First-principles data

We ran PBE on MnP-type nickel monosilicide (Pnma) (+2.4% [001] uniaxial strain) and found that its longest Ni–neighbour distance in the first coordination sphere is 2.741 Å and its ⟨ε_⊥⟩ is -0.789 %.